DFT results

According to r²SCAN, orthorhombic CaBi3O7 [Pnma] has a shortest Bi–O bond length of 2.01 Å and a shortest Ca–O bond length of 2.33 Å.